Simulation summary

FeZrF6 in Fm-3m | r²SCAN | formation enthalpy -3.39 eV/atom
Sr₂MnO₃F in P4/nmm | r2SCAN+rVV10 | formation enthalpy -3.07 eV/atom
BaCu₃AsS in P3m1 | HSE06 | calculated energy band gap 1.21 eV
PaSbTe in P4/nmm | r2SCAN+rVV10 | mass density 9.32 g cm⁻³ | E_compound − E_competing phases -31 meV atom⁻¹ | cohesive energy 4.92 eV/atom | DOS at the Fermi level 0.41 per eV per atom
Na3Co(BO3)2 in P-1 | HSE06 | calculated minimum direct energy gap 2.52 eV
YIr₂B₂ in Fddd | PBE | net magnetization 0.00 μ_B/atom
Sc4Hf6Co2Ni7 in P-1 | r²SCAN | mass density 9.50 g cm⁻³ | E_compound − E_competing phases 92 meV atom⁻¹ | cohesive energy 5.43 eV/atom | DOS at the Fermi level 0.62 per eV per atom
YNi₃Be in Pm-3m | r²SCAN | mass density 6.79 g cm⁻³ | E_compound − E_competing phases 219 meV atom⁻¹ | cohesive energy 4.56 eV/atom | DOS at the Fermi level 0.86 per eV per atom
LiNiO2 in P21/c | r2SCAN+U | maximum spin polarization of the current over all directions 0.0 % | max. AM spin splitting 0.00 eV | average altermagnetic (AM) splitting of opposite-spin bands 0.000 eV | energy by which the lowest altermagnetic ordering is favored over its best non-AM competitor -2.6 meV per magnetic atom
PbBeO₃ in C2/m | r²SCAN | atomic volume 11.1 A^3/atom
pentahydrite (MgSO₄·5H₂O) | r2SCAN+rVV10 | net magnetization 0.00 μ_B/atom
KAgBi₂Te₄ in R-3m | r2SCAN+rVV10 | net magnetization 0.00 μ_B/atom
Nd₂PdGe₆ in Amm2 | r²SCAN (remark: 4f moments left out) | net magnetization 0.00 μ_B/atom
AlCl₃ in P2₁/c | r2SCAN+rVV10 | calculated minimum direct energy gap 5.63 eV
BaMnON in Cmcm | r²SCAN | formation enthalpy -1.59 eV/atom
ScNbCo₄ in F-43m | PBEsol | formation enthalpy -0.26 eV/atom